Crystal	Symmetry	System	Functional	Vacuum work function [eV]
TaV2N	C2/m	(001) surface, 5.6 Å film	AM05	2.80